When an In atom (bonded to 6 O at 2.11 to 2.29 Å) in non-crystalline InGaZnO4 (defect-free, quenched sample 8) is calculated with r²SCAN with semicore states (remark: such values missed their lab check, which had only other elements; a learned potential made the glass), the C_Q (e²qQ/h) of ¹¹⁵In is -209 MHz.